Computed values

low-density amorphous InGaZnO₄ (5.53 g/cm³), O atom (bonded to 1 In and 2 Ga; 3.08 Å from the defect) at interstitial H (charge +1; as a hydroxyl; nearest metals In at 2.6 Å, In at 2.6 Å, In at 2.7 Å, Ga at 2.8 Å and Ga at 2.8 Å) by r²SCAN (remark: such values missed their lab check; a learned potential made the glass; includes a lasting rearrangement of the glass) => nuclear quadrupole coupling constant C_Q of ¹⁷O 5.59 MHz, electric field gradient asymmetry parameter 0.09